Computed values

gas-phase reaction BiH2(CF3) → BiH2 + CF3 by a collision-limit estimate on r2SCAN-D4//PBE0-D3(BJ) (remark: not checked against measurements) -> log10 of an upper bound on the high-pressure rate constant in s⁻¹ (200 °C) -2.8, log10 of an upper bound on the high-pressure rate constant in s⁻¹ (300 °C) 0.8, log10 of an upper bound on the high-pressure rate constant in s⁻¹ (400 °C) 3.3
the gas-phase reaction Bi(NCO)3 → Bi(NCO)2 + NCO by PBE0-D3(BJ) -> Bi-N distance to the leaving ligand in the reactant 2.124 Å, total Wiberg-Mayer bond order to the leaving ligand 0.72, relaxed force constant of the bond that breaks 216 N/m, Bader charge on the leaving ligand in the reactant -0.59 e, electronic dissociation energy to unrelaxed fragments 321 kJ/mol
one Ni atom on free-standing pristine monolayer 1T-PtS2, where it lands, in a periodic sheet of 48 atoms by HSE06+rVV10 on r2SCAN+rVV10 geometries -> highest filled level relative to the vacuum (on the atom's side) -5.87 eV, lowest empty level relative to the vacuum (on the atom's side) -4.49 eV
isolated GaN(112̄0) slab of 5 cation planes built from the P6_3mc wurtzite phase, before adsorption by one-shot HSE06 on r2SCAN+rVV10 orbitals and geometries (remark: not checked against measurements; the k-mesh can miss a band edge) -> ionisation energy (mean of both faces) 6.63 eV, electron affinity (mean of both faces) 3.71 eV, calculated band gap (counting any surface states) 2.93 eV
interstitial C near the interface of SiO2 on 4H-SiC(1-100), 0.9 Å into the 4H-SiC from interface 1, bonded to 3 C at charge +2, bonded to 3 C + 1 Si at charge -4 by hybrid DFT (HSE06) (remark: one site in one model; the defect moves or rebonds away from this site) -> net spin moment (charge state -2) 0.00 μB, length of the C atom's shortest bond, to C (charge state -2) 1.41 Å, intrinsic atomic orbital (IAO) charge of the C atom (charge state -2) 0.11 e
slab model of the monoclinic Hf₀.₅Zr₀.₅O₂ (1̄01) surface (P21/c, free-standing, 8 cation layers), Hf planes alternating with Zr planes, H₂O coverage: 1 per 35 Å² cell on each face by r2SCAN+rVV10 (remark: not checked against measurements) -> change from the bulk in the spacing between cation layers 1 and 2 (counted from the surface, mean of both faces) -5.8 %, change from the bulk in the spacing between cation layers 2 and 3 (counted from the surface, mean of both faces) 3.7 %, change from the bulk in the spacing between cation layers 3 and 4 (counted from the surface, mean of both faces) 0.4 %, change from the bulk in the spacing between cation layers 4 and 5 (counted from the surface, mean of both faces) 0.0 %
bare amorphous Al2O3, surface Al atom (bonded to 4 O, and to Cl of the adsorbate; 1.0 Å below the adsorbate-free surface's top heavy atom) beside reacted SiCl4 (split into Cl2Si (on O) and 2 × Cl (on Al)), coverage 0.90 per nm² by r2SCAN ΔSCF on r2SCAN+rVV10 geometries (remark: its lab check passed, but had no case like this; one small patch, and a learned potential made the glass; other products may be lower) -> core-level Al 2p3/2 binding-energy shift (relative to the substrate's own line) 0.74 eV, initial-state part of the Al 2p3/2 shift (relative to the substrate's own line) 0.75 eV, final-state (screening) part of the Al 2p3/2 shift (relative to the substrate's own line) -0.01 eV
gas-phase reaction Co(acac)2 → Co(acac) + acac, acac: acetylacetonate by r2SCAN+rVV10//PBE0-D3(BJ) (remark: not checked against measurements) -> reaction enthalpy at 298 K 437.6 kJ/mol
amorphous Ga-Zn oxide (Ga:Zn = 2:1), Ga atom (neighbours O at 1.84, 1.85, 1.88 and 1.90 Å; nearest metal Ga at 3.19 Å; 4.5 Å from the defect) at an O vacancy (charge +1; the missing O was bonded to 2 Ga and 1 Zn; nearest metals Ga at 1.5 Å, Zn at 2.3 Å, Ga at 2.4 Å, Ga at 3.0 Å and Ga at 3.1 Å) by DFT (r2SCAN) (remark: a learned potential made the glass; this form is never the stable one in HSE06) -> net s spin on the atom (in its PAW sphere) 0.003 electrons, net p spin on the atom (in its PAW sphere) 0.003 electrons, net d spin on the atom (in its PAW sphere) 0.001 electrons
the reaction cyclo[CCHCH(O)CHCHCH]* + O* → cyclo[CCCH(O)CHCHCH]* + OH* on Mo(321) by harmonic transition-state theory on RPBE//rev-vdW-DF2 -> log10 of the forward rate constant in s⁻¹ (200 °C, per site at unit coverages) 1.4, log10 of the forward rate constant in s⁻¹ (300 °C, per site at unit coverages) 3.5, log10 of the forward rate constant in s⁻¹ (400 °C, per site at unit coverages) 5.0, log10 of the backward rate constant in s⁻¹ (300 °C, per site at unit coverages) 1.0
ZnF₂(110) plus one ZnF₂ unit, reaction Zn(acac)2* → Zn(acac)2(g) at the added Zn atom (originally bonded to 5 F), 1.65 nm² supercell by ωB97M-V//r2SCAN+rVV10 (remark: not checked against measurements) -> desorption energy of the etch product 2.79 eV
α-cristobalite SiO₂(101) surface with a single-silanol density of 4.9 nm⁻², reaction O-BCl2* + NH3 → O-BCl(NH2)* + HCl (co-reactant's ligand exchange; following O-H* + BCl3 → O-BCl2* + HCl; the grafted B is bonded to one O of the surface), 1.63 nm² supercell by transition-state theory on RPBE//r2SCAN+rVV10 (remark: r2SCAN+rVV10 missed its lab check on barriers; the products lie above the transition state) -> log10 of the rate of crossing the barrier in s⁻¹ (from the gas at 1 Torr, per free site, 400 °C) 2.0, log10 of the rate constant of crossing the barrier in s⁻¹ (from the adsorbed state, 100 °C) 3.1, log10 of the rate constant of crossing the barrier in s⁻¹ (from the adsorbed state, 200 °C) 5.3, log10 of the rate constant of crossing the barrier in s⁻¹ (from the adsorbed state, 300 °C) 6.7, log10 of the rate constant of crossing the barrier in s⁻¹ (from the adsorbed state, 400 °C) 7.7
reaction Ru(Me-amd)2* + O* → Ru(CH3NC(CH3)NCH2)(Me-amd)* + OH* on Ru(10-11), Me-amd: N,N'-dimethylacetamidinate by harmonic transition-state theory on rev-vdW-DF2 (remark: this method missed its lab check on barriers) -> log10 of the forward rate constant in s⁻¹ (200 °C, per site at unit coverages) 1.1, log10 of the forward rate constant in s⁻¹ (300 °C, per site at unit coverages) 3.2, log10 of the forward rate constant in s⁻¹ (400 °C, per site at unit coverages) 4.6, log10 of the backward rate constant in s⁻¹ (300 °C, per site at unit coverages) 4.6
the gas-phase dissociative electron attachment e⁻ + Si(NHMe) → Si + NHMe⁻ by CCSD(T)//ωB97X-D3(BJ) (remark: not checked against measurements) -> thermochemical threshold energy at 0 K 3.72 eV
polar Pca2₁ phase of Hf₀.₅Zr₀.₅O₂ with 6.25 cat.% Ge, uniform switching through the tetragonal structure, (111) film, ε_biax = -2%, one quasirandom Hf₁₅Zr₁₅Ge₂O₆₄ cell by DFT (r2SCAN) (remark: the same calculation in r2SCAN+rVV10 missed its lab check; the tetragonal structure is distorted; real films switch at far lower fields) -> intrinsic coercive field from the path's steepest slope (forward) 12.7 MV/cm, intrinsic coercive field from the path's steepest slope (backward) 8.4 MV/cm
near-interface V_N, Si₃N₄ on the polar faces of GaN, a-Si₃N₄/GaN(0001̄) N-face, interface 2, 4.0 Å into the a-Si₃N₄, site bonded to 3 Si, EF = E_VBM(GaN), N₂ molecule reference by HISS (remark: one site in one model; not checked against measurements) -> formation energy (charge +2) -2.48 eV, formation energy (charge +1) -0.79 eV, formation energy (charge 0) 3.25 eV
tetragonal (P42/nmc) ZrO2 with Ge on 3.12% of the cation sites, stress-free, one quasi-random Zr31GeO64 cell by DFT-PBEsol (remark: not checked against measurements) -> shortest edge of the pseudocubic cell 5.066 Å, middle edge of the pseudocubic cell 5.066 Å, longest edge of the pseudocubic cell 5.171 Å
bare tetragonal SrTiO3(001), SrO-ended, surface Sr atom (bonded to 8 O; 0.2 Å below the surface's top heavy atom; one of 8 alike) by r2SCAN ΔSCF on r2SCAN+rVV10 geometries (remark: its lab check passed, but had no case like this; the real surface's full reconstruction is left out; its calibration, in a metal, may not carry over) -> core-level Sr 3d5/2 binding energy (from the vacuum level, calibrated to one measured line) 136.43 eV
bare TiN(100) surface, O atom (bonded to N, and to Ti of the surface) of intact adsorbed N2O, areal coverage of 0.86 per square nanometer by r2SCAN ΔSCF on r2SCAN+rVV10 geometries (remark: its lab check passed, but had no case like this; at best metastable, as a reacted form is lower) -> core-level O 1s binding energy (from the Fermi level, calibrated to one measured line) 531.51 eV
gaseous In(O2CH)2⁻, singlet, anion of: bis(formato)indium by ωB97X-D3(BJ) -> Hirshfeld charge on the In atom 0.17 e, Hirshfeld charge on each formato ligand -0.59 e
amorphous InZnO_x (In/Zn = 1/3), Zn atom (bonded to 4 O; 3.16 Å from the defect) at an O vacancy holding one H (charge +1; as H on metal; the missing O was bonded to 2 In and 2 Zn; nearest metals Zn at 1.8 Å, Zn at 2.3 Å, In at 2.5 Å, In at 2.6 Å and Zn at 2.8 Å) by LAK on r2SCAN geometries (remark: such values missed their lab check; a learned potential made the glass) -> quadrupole coupling C_Q of ⁶⁷Zn 17.8 MHz
amorphous oxide with a metal composition of In:Ga:Zn = 4:2:3, Zn atom (bonded to 5 O; 3.67 Å from the defect) at an O vacancy holding one H (charge +1; as H on metal; the missing O was bonded to 1 In, 1 Ga and 2 Zn; nearest metals Zn at 1.9 Å, Zn at 2.0 Å, Ga at 2.9 Å, Ga at 3.0 Å and In at 3.7 Å) by DFT (r2SCAN) (remark: such values missed their lab check; a learned potential made the glass; includes a lasting rearrangement of the glass) -> quadrupole coupling C_Q of ⁶⁷Zn -6.2 MHz, field-gradient asymmetry η 0.15
gas-phase reaction AlHBr2 → AlHBr + Br by a collision-limit estimate on ωB97M-V//PBE0-D3(BJ) (remark: not checked against measurements) -> log10 of an upper bound on the high-pressure rate constant in s⁻¹ (200 °C) -29.4, log10 of an upper bound on the high-pressure rate constant in s⁻¹ (300 °C) -21.4, log10 of an upper bound on the high-pressure rate constant in s⁻¹ (400 °C) -15.7
COH(ads) → CO(ads) + H(ads) on CoSi₂(110) with mixed Co/Si termination by rev-vdW-DF2 (remark: this method missed its lab check) -> activation barrier from the adsorbed reactant 0.64 eV
bare MgO(100) surface, Si atom (bonded to 3 H and N, and to O of the surface) of intact adsorbed SiH3(NiPr2), areal coverage of 0.71 per square nanometer by r2SCAN on r2SCAN+rVV10 geometries -> Bader charge of Si (ground state) 2.88 e, Bader charge of Si (with the core hole, counting its charge) 2.33 e, adsorbate's gain of Bader electrons with the core hole (which overstates the charge transfer) 0.28
gas-phase dissociative electron attachment e⁻ + Ga(allyl)Me → Ga(allyl)⁻ (rearranged) + CH3 by B2GP-PLYP-D3(BJ)//ωB97X-D3(BJ) (remark: not checked against measurements) -> thermochemical threshold energy at 0 K 1.16 eV
surface reaction CCCCC_ads → CCC_ads + C2_ads over Ir(211) by rev-vdW-DF2 (remark: this method missed its lab check) -> activation barrier from the adsorbed reactant 1.14 eV
one Rh atom on suspended single-layer 1H-TaS₂ with two vertically aligned S vacancies, one per face by RPBE on rev-vdW-DF2 geometries (remark: not checked against measurements; leaving the opening costs more) -> barrier to pass through the sheet from where it lands 1.78 eV
gas-phase dissociative electron attachment e⁻ + AlMe(Me-amd) → Al(Me-amd)⁻ + CH3, Me-amd: N,N'-dimethylacetamidinato by PBE0-D3(BJ)//ωB97X-D3(BJ) (remark: not checked against measurements) -> thermochemical threshold energy at 0 K 2.36 eV
rutile TiO₂/SnO₂ (001) superlattice, 5 and 1 cation planes in turn, stress-free, space group Cmcm, the ideal rutile cell's axes a ≤ b by r2SCAN+rVV10 (remark: not checked against measurements; the rutile cell can't hold a distortion that may lower it) -> lattice constant a 4.615 Å, lattice constant b 4.615 Å, lattice constant c 2.995 Å, volume per formula unit 31.90 Å³, largest deviation of a cell angle from 90° 0.2 degrees
amorphous oxide with a metal composition of In:Ga:Zn = 2:1:1, O atom (bonded to 2 In and 1 Ga at 1.84 to 2.12 Å), defect-free quenched configuration #7 by DFT (r2SCAN) (remark: such values missed their lab check; a learned potential made the glass) -> quadrupole coupling C_Q of ¹⁷O 5.30 MHz, field-gradient asymmetry η 0.53
diamond cubic Si (space group Fd-3m), Ga on Si's site next to interstitial C, charge 0, spin 1/2, about C2v symmetry, nucleus: Si with 1 Ga at 2.32 Å and 3 Si at 2.33 to 2.34 Å, 3.51 Å from the atom with the most spin, mean of 2 alike by DD-PBE0 on HSE06 geometries -> net spin on the atom (in its Voronoi cell) 0.036 electrons